HSE06 on r2SCAN+rVV10 geometries gives Zr-doped PbTiO₃ perovskite (2 Zr replacing Ti per 8 f.u.) (one special quasirandom structure, stress-free) (remark: not checked against measurements; functionals give different forms of the perovskite cell) a total energy relative to the perovskite end members (0.75 PbTiO₃ + 0.25 PbZrO₃) of 16.0 meV per formula unit.